First-principles data

Mg₂LaSbO₆ in R-3, #148 | HSE06@PBE | calculated electronic band gap 5.21 eV